First-principles data

Crystal, Symmetry, System, Method, Substitution energy [eV]
LiC, Immm, "Al substituting for C, under -1.5% of biaxial strain in the (100) plane, 1 in 16", PET-OMat-S (machine-learned potential), 2.82
Ti3Ta2Si3, Ama2, "antimony substituting for silicon (site 3 of 3), 1 out of 12", DFT-r2SCAN, 1.53
Pb6S5Se, P2/m, "indium substituting for lead (site 1 of 4), 1 out of 12", DFT-r2SCAN, 0.69
Al2PAs, P-4m2, "sulfur substituting for arsenic, 1 out of 8", DFT (LDA), -0.31